Calculated properties

## Mg21Ta10N30 (Cm)
DFT (r2SCAN) results
formation energy: -1.2 eV per atom

## hexagonal Co2 I1 Tb2 (P6<sub>3</sub>/mmc, no. 194)
DFT (r2SCAN) results
shear modulus: 31 GPa
Young's modulus: 80 GPa